Pt2Cu3Zn in Cmmm by r2SCAN → cell volume per atom 13.1 Å^3/atom
Ag3 Hf1 Sc3 Se8 in R-3m by r2SCAN → cell volume per atom 23.3 Å^3/atom
LaAl3Si in I4mm by r2SCAN → cell volume per atom 20.2 Å^3/atom
Se4 Y2 Yb1 in Pnma by r2SCAN+rVV10 → cell volume per atom 26.1 Å^3/atom
La1 Mg2 Zn1 in Cmcm by r2SCAN → cell volume per atom 24.7 Å^3/atom
CaLa2MgCo in P4/mmm by r2SCAN → cell volume per atom 31.3 Å^3/atom
Hf1 Mn10 Si2 in Cmcm by r2SCAN → cell volume per atom 13.8 Å^3/atom
Pt12 Sn3 Zr1 in P4/mmm by r2SCAN → cell volume per atom 16.3 Å^3/atom
Cr1 F6 Xe1 in P2₁/c by r2SCAN+U+rVV10 → cell volume per atom 16.3 Å^3/atom
K3Bi3NpS8 in R-3m by r2SCAN+rVV10 → cell volume per atom 28.4 Å^3/atom
Cu1 Ge2 La1 Pt1 in I-4m2 by r2SCAN → cell volume per atom 18.9 Å^3/atom
Ba1 Na1 Pb4 Pt2 in Amm2 by r2SCAN → cell volume per atom 27.1 Å^3/atom
C2 Re1 Y2 in Pnma by r2SCAN → cell volume per atom 16.6 Å^3/atom
Ca2 O6 V1 Zr1 in C2/m by r2SCAN+U → cell volume per atom 11.9 Å^3/atom
Au3 Ga2 Sr2 in Cmcm by r2SCAN → cell volume per atom 23.3 Å^3/atom
Au1 Nb1 Ta2 in Cmmm by r2SCAN → cell volume per atom 17.7 Å^3/atom
Ca3 Ge3 In2 O12 in Ia-3d by r2SCAN → cell volume per atom 12.5 Å^3/atom
Ca3(AsO4)2 in C2/m by r2SCAN → cell volume per atom 13.5 Å^3/atom
TaNbPt2 in Cmmm by r2SCAN → cell volume per atom 16.1 Å^3/atom
Cu1 La4 Ni3 in Pmm2 by r2SCAN → cell volume per atom 23.3 Å^3/atom
Al1 Ru1 Sc1 Zr1 in P4mm by r2SCAN → cell volume per atom 18.0 Å^3/atom
Cd1 Ge1 S4 Tl2 in I-42m by r2SCAN+rVV10 → cell volume per atom 24.4 Å^3/atom
Ag6 La1 Sr2 in P6/mmm by r2SCAN → cell volume per atom 26.0 Å^3/atom
Cs2PbCo3F12 in P-1 by r2SCAN+U → cell volume per atom 16.3 Å^3/atom